- NiPt₂Ti₃Ge₃ (space group Imm2): PBEsol shear modulus (Hill average) 70.58 GPa, Young's modulus (Hill average) 185.2 GPa, Poisson's ratio (Hill average) 0.312, longitudinal speed of sound in a polycrystal 5.322 km/s, transverse speed of sound in a polycrystal 2.784 km/s
- TiVO4 (space group Pmc21), (010) surface, 8.7 Å film: r²SCAN largest spin moment on one atom 0.786 μB
- HgZn3Te4 (space group R3m), Sb substituting for Te (site 4 of 4), 1 in 16: PBEsol substitution energy 1.3 eV
- LiPtLa₂Mg₄ (space group Pm): r²SCAN volume 25 Å³/atom
- Mg5Rh6Bi (space group C2/m), neutral Mg-on-Rh antisite (8-fold site), 36-atom cell: r²SCAN+D3(BJ) density of states within about 0.4 eV of the Fermi level 0.264 states/eV per atom
- Zr₂Hf₃SSe₉ (space group Cm): rVV10 (remark: without LO-TO splitting) highest zone-center phonon 280 cm-1
- Zn₃PtY₃Si₂ (10-10) (space group P-62m), t_film = 11.7 Å: r²SCAN+D3(BJ)-ATM density of states within about 0.2 eV of the Fermi level 0.424 states/eV per atom
- ordered Ga₀.₅In₀.₅As (110) (space group Pmc2₁), t_film = 3.6 Å: optB88-vdW ionization potential 5.3 eV
- Ga₂Se₂Te (space group I4₁md): WC formation energy -0.5 eV/atom
- Ni₇Co₅B₄ (space group P1): PET-OMat-S (machine-learned potential) (remark: doubtful: the cells may differ in a second way, such as a distortion that only some of them made, so their differences needn't come from the stated change) formation energy -0.2 eV/atom
- HgRb₂GeSe₄ (space group I-42m): LDA hole mass (harmonic mean over directions) 0.621 m_e
- Nb₂Zr₃N₅ (100) (space group C2/m), t_film = 13.8 Å: r²SCAN+D3(BJ)-ATM+SOC density of states within about 0.2 eV of the Fermi level 0.400 states/eV per atom
- Co7PdNi2 (space group P3m1): r²SCAN lattice constant a 2.519 Å, lattice constant c 20.35 Å
- Cu₂Mg₂Ca (space group I4/mmm), neutral calcium-on-magnesium antisite (Ca_Mg), 25-atom supercell, elemental reference states: HSE06 (remark: doubtful: it includes the strain energy of another functional's geometry) formation energy 0.6 eV
- GaHf₂N (space group R-3m), tantalum-on-hafnium substitution (Ta_Hf), 1 out of 14: optB88-vdW (remark: doubtful: it includes the strain energy of another functional's geometry) substitution energy 1.2 eV
- Zn₅NiTi₂ (100) (space group I4/mmm), t_film = 7.7 Å: HSE06 calculated band gap 0.0 eV